HfCoSi (space group F-43m), (110) facet, film 8.2 angstroms in thickness by r2SCAN+rVV10 (remark: doubtful: it includes the strain energy of another functional's geometry) => γ_surf 2.13 J/m²
SrPtAs (space group P63/mmc), (11-20) facet, film 4.3 angstroms in thickness by PBE => ⟨dNN⟩ 2.632 Å, vertical distance between the film's topmost and bottommost nuclei 3.057 Å, minimum distance between any two atoms 2.408 Å
TaNbN2 (space group P-6m2) by PBEsol => compression modulus 350 GPa
ScZrGa2Ge2 (space group Amm2), (010) facet, film 7.7 angstroms in thickness by PBEsol => density of states within about 0.2 eV of the Fermi energy 0.517 states/eV per atom
SiGe2N4 (space group P21/m), (010) facet, film 6.0 angstroms in thickness by PBEsol => ionization energy 6.25 eV
orthorhombic CsPbBr3, (010) facet, film 6.8 angstroms in thickness by PBEsol => ⟨dNN⟩ 2.984 Å, vertical distance between the film's topmost and bottommost nuclei 7.112 Å, minimum distance between any two atoms 2.789 Å
wurtzite MgTe (space group P63mc), (11-20) facet, film 6.8 angstroms in thickness by r2SCAN+rVV10 => computed band gap 3.23 eV; vs lab value: bulk MgTe (β, wurtzite, P63mc): band gap 3.49 eV (direct)
BiSbTe3 (space group R3m), sheet, N = 3 layers by PBE+D3 (remark: doubtful) => ionization energy 4.69 eV